formula & space group & case & theory & remark & principal ¹¹⁵In hyperfine value (smallest in size) [MHz] & principal ¹¹⁵In hyperfine value (middle in size) [MHz] & principal ¹¹⁵In hyperfine value (largest in size) [MHz] \\
\hline
bixbyite In2O3 & Ia-3 & Zn on In's site, charge +1, spin 1, on the In site with 6 O at a mean 2.19 Å, about C2 symmetry, nucleus: In with 6 O at 2.11 to 2.25 Å, 4.36 Å from the atom with the most spin, mean of 2 alike & HSE & a lower, rearranged state exists; the isotropic part lacks core polarization & -12.8 & -13.9 & -14.1 \\